crystal, symmetry, case, functional, shortest N-Mo distance [Å]
cubic molybdenum, No. 229, "Mg-N pair (Mg on Mo's site and interstitial N), 108-site cell, d_pair = 2.25 Å, 4 host neighbors in common, CN(N–Mo) = 5", DFT (r2SCAN), 1.93